According to rev-vdW-DF2, As1 N1 Si1 [P2_13] (remark: doubtful: it includes the strain energy of another functional's geometry) has an E_mix (ref. SiN2 and SiAs2, both Pa-3) of 418.4 meV/atom.